First-principles data

Within HSE, rhombohedral GaYCO in R-3m, rhombohedral (fixed YAlCO cell) is found to have a computed minimum direct band gap of 2.604 eV.

Within BLYP, tetragonal Li2Rb2SSe in P4mm, tetragonal (fixed K2Li2SSe cell) is found to have a computed minimum direct band gap of 2.933 eV.